rVV10 predicts that ordered WTiS3.5Se0.5 (P3m1) has a minimum optical phonon frequency ω_min at the Γ point (imaginary modes negative) of 13.25 cm^-1.